DFT results

| formula | space group | case | method | remark | surface energy [J/m²] | observed |
|---|---|---|---|---|---|---|
| β-Si3N4 (0001) | - | film thickness 5.8 Å | SevenNet-0+D3(BJ) (machine-learned potential) | - | 3.0 | Si3N4 (phase not stated): mean surface energy 1.8 J/m² (clean powder surface) |
| zinc-blende GaN (110) | - | film thickness 8.0 Å | PBEsol+D3(BJ) | doubtful: it includes the strain energy of another functional's geometry | 2.5 | - |
| Ru3Ga (0001) | No. 194 | film thickness 4.3 Å | MACE-MPA-0 (machine-learned potential) | - | 1.8 | - |
| Fe3Ni2 (001) | No. 12 | film thickness 5.5 Å | EAM (force field) | - | 2.0 | - |
| Ga2NP (11-20) | No. 156 | film thickness 7.0 Å | vdW-DF-C09 | doubtful: it includes the strain energy of another functional's geometry | 0.6 | - |
| CoNiGeSi3 (11-20) | No. 160 | film thickness 7.6 Å | r2SCAN | - | 1.5 | - |
| PdAuIn4Sb4 (010) | No. 21 | film thickness 11.8 Å | MACE-MPA-0 (machine-learned potential) | - | 0.3 | - |
| ScBSe3 (100) | No. 119 | film thickness 7.2 Å | r2SCAN | doubtful: it includes the strain energy of another functional's geometry | 0.3 | - |
| Si3CGe2 (100) | No. 44 | film thickness 7.2 Å | PBEsol | - | 1.2 | - |
| MgZn3S4 | P3m1 | (11-20) surface, 3.8 Å film | RPBE | doubtful: it includes the strain energy of another functional's geometry | 0.3 | - |
| Al4GeO8 (001) | No. 12 | film thickness 7.6 Å | PBE | doubtful: it includes the strain energy of another functional's geometry | 1.3 | - |
| rhombohedral Al4C3 | R-3m | (11-20) surface, 5.0 Å film | PBE+D3(BJ) | doubtful: it includes the strain energy of another functional's geometry | 2.3 | - |
| wurtzite AlN | P63mc | (10-10) surface, 10.8 Å film | PBEsol | - | 2.3 | - |
| HfTi2N3 (10-10) | No. 164 | film thickness 7.9 Å | LDA | doubtful: it includes the strain energy of another functional's geometry | 3.3 | - |
| wurtzite InAs (11-20) | No. 186 | film thickness 4.4 Å | PBE | - | 0.3 | InAs (F-43m): surface energy 0.43 J/m² (single crystal, (110) face, indentation) |
| W2CO (11-20) | No. 156 | film thickness 4.4 Å | r2SCAN | doubtful: it includes the strain energy of another functional's geometry | 1.5 | - |